Nb2AsP (Cm), (010) surface, 6.8 Å film
functional: PBE
average nearest-neighbor distance: 2.489 angstrom
slab thickness between the outermost nuclei: 5.565 angstrom
minimum interatomic distance: 2.408 angstrom

δ′-Ti2N (I41/amd), (001) surface, 6.6 Å film
functional: PBEsol
average nearest-neighbor distance: 2.034 angstrom
slab thickness between the outermost nuclei: 4.631 angstrom
minimum interatomic distance: 1.978 angstrom